monoclinic Ga₂ZnLi₂O₅ [Cm]; HSE06; V/N 11.0 Å³/atom